- InO6Sc3 in No. 6, at a pressure of 2 GPa: GLLB-SC mean electron mass 0.57 electron masses
- trigonal Te in P3121, +0.5% biaxial strain in the (0001) plane: PBE (remark: doubtful: the gap is so narrow that the bands may be inverted) mean electron mass 0.05 electron masses [measured: unstrained Te (P3121): electron mass 0.08 m_e (density-of-states)]
- GeS4Sn in No. 82, +2.4% strain along [100], no Poisson relaxation: PBEsol mean electron mass 0.35 electron masses
- AlGaN2 in No. 156, under biaxial strain of +2% in the (0001) plane: PBE+D3(BJ) mean electron mass 0.23 electron masses
- GeN8Si5 in No. 9, sheared by +4.5% between the [001] and [010] axes: GFN1-xTB (tight binding) mean electron mass 1.17 electron masses
- Ag4ClI3 in No. 156, +1% uniaxial deformation along [11-20]: PBE+D3(BJ) mean electron mass 0.24 electron masses
- Cd3SeTe2 in No. 44, under biaxial strain of +0.75% in the (001) plane: PBE mean electron mass 0.04 electron masses
- Mg2O6TiZr in No. 146: PBEsol (remark: doubtful) mean electron mass 3.55 electron masses
- AlGaMgO4 in No. 160, under biaxial strain of +2.4% in the (11-20) plane: PBEsol mean electron mass 0.30 electron masses
- Ba2LaO6Ta in No. 12: revPBE (remark: doubtful) mean electron mass 0.81 electron masses
- Bi4GeS8Sn, 2D sheet: PBEsol mean electron mass 0.15 electron masses
- Ge2SbScTe5 in No. 156, under biaxial strain of +3% in the (0001) plane: rev-vdW-DF2 (remark: doubtful) mean electron mass 0.21 electron masses
- hexagonal lithium zinc antimonide in No. 186, at a pressure of 1.5 GPa: PBE mean electron mass 0.12 electron masses
- ClMg2P in No. 160: r²SCAN+D3(BJ) mean electron mass 0.25 electron masses
- Ba2HfO6Zr in No. 225: PBE mean electron mass 0.47 electron masses
- O4SnTe in No. 65: r²SCAN+rVV10 mean electron mass 0.43 electron masses
- Ge3N8Si3 in No. 146, -0.75% uniaxial deformation along [0001]: PBE mean electron mass 0.34 electron masses
- InLiLu4S8 in No. 216: LAK mean electron mass 0.32 electron masses
- zirconium titanate in No. 115: r²SCAN+rVV10 (remark: doubtful) mean electron mass 1.18 electron masses
- arsenic triselenide, 2D sheet: PBEsol mean electron mass 0.93 electron masses
- NaZnF3 in Pnma, -3% biaxial strain in the (001) plane: r²SCAN mean electron mass 0.50 electron masses
- MgO4Zn3 in No. 8, under biaxial strain of -1.5% in the (100) plane: PBE mean electron mass 0.21 electron masses
- PbSi5C6 in P3m1: PBE (remark: doubtful: the gap is so narrow that the bands may be inverted) mean electron mass 0.41 electron masses
- ZnSnO3 in C2/m, -2% uniaxial strain along [010]: PBE mean electron mass 0.17 electron masses
- S3TeZn4 in No. 8, at a pressure of 8 GPa: PBE mean electron mass 0.18 electron masses
- CrO3 in Ama2, -3.6% biaxial strain in the (001) plane, other dimensions held: PBE (remark: doubtful: the k-points may have missed a band edge, or a crossing of bands) mean electron mass 4.72 electron masses
- SrCaTi2O6 in I-42m: PBEsol+U (remark: doubtful) mean electron mass 0.88 electron masses
- Hf3O8Zr in No. 111, under biaxial strain of +1% in the (001) plane: GLLB-SC mean electron mass 1.13 electron masses
- yttrium orthoaluminate in No. 155: LDA mean electron mass 0.46 electron masses
- Bi2Te4Zn, 2D sheet, biaxial in-plane strain ε = +1.2%: PBE (remark: doubtful) mean electron mass 0.24 electron masses
- BInN4Sc2 in No. 8, under biaxial strain of -0.75% in the (010) plane: r²SCAN mean electron mass 0.21 electron masses
- cubic Cs3Sb in Fm-3m, +2.4% uniaxial strain along [110], other dimensions held: GLLB-SC mean electron mass 0.34 electron masses